At the SCAN+rVV10 level, neutral interstitial Ga in Ga3In4Sb7 (space group I-4m2, No. 119) (28-atom cell, from the pure elements) (remark: doubtful: it includes the strain energy of another functional's geometry) shows a formation enthalpy of 1.50 eV.
According to PET-OMat-S (machine-learned potential), a neutral vacant Ta site (next to 3 Al, 12 Cr and 1 Ta) in AlCr8Ta2Hf (space group P3m1, No. 156) (36-atom cell, from the pure elements) has a formation enthalpy of 4.71 eV.
According to HSE06, a neutral vacant B site in Pd8YCaB2 (space group P-31m, No. 162) (36-atom cell, from the pure elements) (remark: doubtful: it includes the strain energy of another functional's geometry) has a formation enthalpy of 1.02 eV.
According to PET-OMat-S (machine-learned potential), a neutral vacant Fe site (next to 6 Fe and 2 Ti) in Fe7Ti (space group Im-3m, No. 229) (32-atom cell, Ti-rich) has a formation enthalpy of 1.68 eV.
At the r2SCAN level, a neutral Sc-on-Zn antisite in ZnPtSc (space group P31m, No. 157) (27-atom cell, from the pure elements) shows a formation enthalpy of -0.31 eV.
According to PBEsol, a neutral Ca-on-Au antisite in Au2CaGe2 (space group I4/mmm, No. 139) (25-atom cell, from the pure elements) has a formation enthalpy of -0.21 eV.
According to HSE06, a neutral vacant In site in In2CuPd5 (space group Pbam, No. 55) (32-atom cell, from the pure elements) (remark: doubtful: it includes the strain energy of another functional's geometry) has a formation enthalpy of 3.42 eV.
At the PET-OMat-S (machine-learned potential) level, a neutral P-on-Ga antisite (site 2 of 3) in Ga3In3P5As (space group P3m1, No. 156) (36-atom cell, from the pure elements) shows a formation enthalpy of 2.26 eV.
At the r2SCAN level, a neutral Cu vacancy in Cu3PS4 (space group P-43m) (32-atom cell, from the pure elements) shows a formation enthalpy of 0.28 eV.
According to OFR2, a neutral Al vacancy in AlNbCN (space group P3m1) (36-atom cell, from the pure elements) (remark: doubtful: it includes the strain energy of another functional's geometry) has a formation enthalpy of 2.18 eV.
At the PBEsol level, a neutral vacant Si site in AgAu5Si (space group P4/mmm, No. 123) (28-atom cell, from the pure elements) (remark: doubtful) shows a formation enthalpy of 0.96 eV.
According to PBEsol, a neutral Fe-on-Ga antisite in GaIrFe6 (space group R-3m, No. 166) (32-atom cell, from the pure elements) has a formation enthalpy of 0.47 eV.
At the MACE-MPA-0 (machine-learned potential) level, a neutral vacant Zn site in ZnAu5Pd2 (space group Pbam, No. 55) (32-atom cell, from the pure elements) shows a formation enthalpy of 1.55 eV.
According to r2SCAN, a neutral vacant La site in a sheet of LaTe2S (32-atom cell, from the pure elements) (remark: doubtful) has a formation enthalpy of 7.16 eV.
According to r2SCAN, a neutral vacant Ga site (site 1 of 3) in ordered Sc0.25In0.375Ga0.375N (space group Cm, No. 8) (32-atom cell, from the pure elements) (remark: doubtful: the cell, or its vacuum, may be too small for this result) has a formation enthalpy of 6.70 eV.
At the PBEsol level, a neutral vacant Sb site (site 2 of 2) in Sn3In3Au4Sb2 (space group Cm, No. 8) (36-atom cell, from the pure elements) (remark: doubtful) shows a formation enthalpy of 0.06 eV.
At the PBEsol level, a neutral vacant Pt site (site 4 of 4) in GaPt9Mg2 (space group P4/mmm, No. 123) (24-atom cell, from the pure elements) shows a formation enthalpy of 1.40 eV.
According to PET-OMat-S (machine-learned potential), a neutral Al vacancy (site 1 of 2) in MnFeAl2 (space group I-4m2) (36-atom cell, from the pure elements) has a formation enthalpy of 2.26 eV.
According to rVV10, a neutral vacant Mg site in MgGe2I6 (space group P-1, No. 2) (36-atom cell, from the pure elements) has a formation enthalpy of 3.99 eV.
At the SevenNet-l3i5 (machine-learned potential) level, a neutral vacant Cs site in IrCs2ClBr5 (space group I4mm, No. 107) (36-atom cell, from the pure elements) shows a formation enthalpy of 4.01 eV.
According to PET-OMat-S (machine-learned potential), a neutral vacant Ru site in Ru2LaGeP (space group I4mm, No. 107) (25-atom cell, from the pure elements) has a formation enthalpy of 1.57 eV.
At the r2SCAN level, a neutral vacant Se site (site 3 of 4) in Sn4PbMgSe6 (space group P2/m, No. 10) (24-atom cell, from the pure elements) shows a formation enthalpy of 2.35 eV.
At the LDA level, a neutral vacant Pd site (site 3 of 3) in NiPd3Ge4 (space group Pm, No. 6) (32-atom cell, from the pure elements) (remark: doubtful: it includes the strain energy of another functional's geometry) shows a formation enthalpy of 2.02 eV.
According to PET-MAD-S 1.6 (machine-learned potential), a neutral vacant Mo site in ordered W0.75Mo0.25 (space group I4/mmm, No. 139) (32-atom cell, W-rich) has a formation enthalpy of 3.43 eV.